Calculated properties

Calculations on the MgLaPt₄Al₂ (112̄0) surface (space group #166) (film thickness 4.3 Å) with r²SCAN+rVV10 yield a work function φ of 4.17 eV.
With PBEsol+SOC, we obtain for the NdAl₂Ge₂ (112̄0) surface (space group #164) (film thickness 4.2 Å) (remark: doubtful) a work function φ of 3.90 eV.
With HSE06, we obtain for the (100) surface of CrRh2Co (space group I4/mmm) (5.6 Å film) a work function φ of 4.48 eV.
Calculations on a (111) film of Y₆Al₂C (ca. 11 Å thick, in the ordered crystal's own setting) with HSE06 (remark: doubtful: this k-mesh is coarse for a metal) yield a work function φ of 3.56 eV.
With r2SCAN, we obtain for the Mg₆CuZn (100) surface (space group #139) (film thickness 8.8 Å) a work function φ of 3.88 eV.
With HSE06, we obtain for a sheet of OsO₂Cl₂ (remark: doubtful: this k-mesh is coarse for a metal) a work function φ of 7.47 eV.
With PBEsol, we obtain for the Sc₄InC₂S (112̄0) surface (space group #187) (film thickness 8.4 Å) a work function φ of 3.26 eV.
Calculations on the LaGa₃Al (100) surface (space group #107) (film thickness 9.0 Å) with HSEsol yield a work function φ of 3.86 eV.
With r2SCAN, we obtain for the CuPtSb (001) surface (space group #64) (film thickness 9.7 Å) a work function φ of 4.74 eV.
With HSE12, we obtain for the (11-20) surface of Hf2AlC MAX phase (space group P63/mmc) (6.5 Å film) a work function φ of 3.19 eV.
Calculations on the Ti₄MoIr₅ (110) surface (space group #123) (film thickness 8.1 Å) with MS0 yield a work function φ of 4.43 eV.
With mBEEF, we obtain for the MgRuGa (100) surface (space group #38) (film thickness 14.7 Å) a work function φ of 4.27 eV.